First-principles data

[transition-state theory on rev-vdW-DF2//r2SCAN+rVV10] pristine Ru(0001), reaction HfCl4 → HfCl3* + Cl* at a full inhibitor layer of benzenethiol (bound by PhSH → C6H5* + S* + ½ H2; 1.9 per nm²), 1.57 nm² cell, gas at 10 Pa (remark: not checked against measurements; a higher saddle may lie on the way; from a constrained structure, not a true saddle; the inhibitors move aside, over an unknown barrier; the product can fall back, so it assumes a further step that takes 1 s; with estimated vibrations): log10 of the net rate per site in s⁻¹, ignoring competing reactions (150 °C) = -8.4, log10 of the net rate per site in s⁻¹, ignoring competing reactions (250 °C) = -9.3, log10 of the net rate per site in s⁻¹, ignoring competing reactions (350 °C) = -9.9